Formula, Space group, Case, Theory, Remark, Result
NaCl-type YSe, -, +2.4% biaxial strain parallel to (001), r2SCAN, without LO-TO splitting, highest phonon wavenumber at q = 0 (without LO–TO splitting) 216 cm^-1
SrPbZr2O6, P4/mmm, -, LDA, doubtful, effective mass of electrons 0.47 m_e
LaIr3Ge2, P6/mmm, -, PBE, -, lowest ω_opt(Γ) (< 0 if imaginary) 39.24 cm^-1
ZrS2, Pca21, -, PBEsol, -, volume 19 Å³/atom
Be2C, Fm-3m, +1.6% biaxial strain parallel to (110), PBEsol, -, "strain energy per atom 5.630 meV per atom; average in-plane normal stress (+ tensile, − compressive) 8.205 GPa"
K2CoPtF6, P4/mmm, -, PBEsol, "doubtful: a missing or small moment may come from starting with too little spin, or none", net spin moment 0.3 μB/atom
HfZr2NbO8, P-4m2, "-3% (110) biaxial strain, out-of-plane dimension fixed", PBEsol, -, mean nearest-neighbor separation 2.060 angstrom; shortest Zr–neighbor distance in the first coordination shell 2.069 angstrom; distance from Zr to its farthest first-shell neighbor 2.071 angstrom
Mg2CdZnO4, Pm, -, MACE-MPA-0 (machine-learned potential), without LO-TO splitting, highest phonon wavenumber at q = 0 (without LO–TO splitting) 525 cm^-1
CaPbTi2O6, P4/mmm, -, PBE, doubtful: the result may have an error that comes from the set-up or the analysis, effective mass of electrons 0.63 m_e
HfWMo2N4, C2/m, +2% biaxial strain parallel to (001), r2SCAN, -, theoretical band gap 0.0 eV
MnFePd3Pt3, Amm2, -, PET-OMat-S (machine-learned potential), without LO-TO splitting, highest phonon wavenumber at q = 0 (without LO–TO splitting) 208 cm^-1
InGa3P3As, Amm2, -, PBE+D3, -, theoretical min. direct gap 0.802 eV
Cs2NaBiI6, Fm-3m, -, PW91, -, theoretical band gap 2.1 eV
AlBN2, Pmm2, pressure: 4 GPa, HSE06@PBE, -, theoretical min. direct gap 3.977 eV
natrite (Na2CO3), -, +1% biaxial strain parallel to (010), PBE, doubtful, hole effective mass (harmonic mean over directions) 3.106 m_e
ordered W5Ge0.5Si2.5, Fmm2, "+3.6% [010] uniaxial strain, lateral dimensions fixed", PBEsol, -, "N(E) within ~0.4 eV of E_F 0.579 states/eV per atom; strain energy per atom 25.92 meV per atom; σ (uniaxial, tension positive) 15.44 GPa"